Calculated properties

[LAK on r²SCAN geometries] amorphous InGaZnO4, In atom (neighbours O at 2.11, 2.16, 2.22 and 2.27 Å; nearest metal In at 3.14 Å; 2.07 Å from the defect) with the most spin in its sphere at an O vacancy (charge +1; the missing O was bonded to 2 In and 2 Zn; nearest metals In at 2.1 Å, Zn at 2.4 Å, In at 2.4 Å, Zn at 2.8 Å and Zn at 3.8 Å) (remark: a learned potential made the glass; it may ionize in a larger cell; this form is never the stable one in HSE06): l = 0 component of the spin population in the atom's PAW augmentation sphere = 0.149 electrons, p-projected spin density integrated over the atomic PAW sphere = 0.050 electrons, net spin of d character in the atom's projector augmented-wave sphere = 0.000 electrons